{"compound": "amorphous In-Zn oxide (In:Zn = 5:1)", "system": "O atom (of those within 4 Å) whose 1s level changes most at an O vacancy (charge +2)", "method": "r2SCAN with half a core hole", "remark": "such values missed their lab check; a learned potential made the glass; some sites aren't minima in HSE06; some sites include a lasting rearrangement of the glass", "shift of the O K-edge absorption threshold with respect to the same atom in the absence of the defect, maximum across 34 sites [eV]": 0.43, "standard deviation (1σ) of the O K-edge absorption onset shift over 34 sites [eV]": 0.40, "mean shift of the O K-edge absorption onset for the 4 sites coordinated by 2 In and 1 Zn, relative to the same atom in the defect-free structure [eV]": -0.37, "per-atom defect-induced shift of the O K-edge onset, averaged over the 7 O sites coordinated by 3 In [eV]": -0.65, "mean shift of the O K-edge absorption onset for the 8 sites coordinated by 3 In and 1 Zn, relative to the same atom in the defect-free structure [eV]": -0.17, "per-atom defect-induced shift of the O K-edge onset, averaged over the 13 O sites coordinated by 4 In [eV]": -0.10}
{"compound": "a-InGaO (In:Ga = 2:1)", "system": "O atom (neighbours Ga at 1.84 Å (which has 4 O), Ga at 2.05 Å (5 O), In at 2.21 Å (6 O), In at 2.43 Å (6 O); 2.68 Å from the defect) at an O vacancy (charge 0; the missing O was bonded to 1 In and 2 Ga; nearest metals Ga at 1.5 Å, In at 2.1 Å, Ga at 2.1 Å, In at 3.0 Å and In at 3.5 Å)", "method": "r2SCAN with a full core hole", "remark": "such values missed their lab check; a learned potential made the glass", "shift in the O K-edge absorption threshold with respect to the same atom without the defect [eV]": -0.16, "O K-edge XAS centroid shift vs. the same atom in the defect-free structure [eV]": 0.02}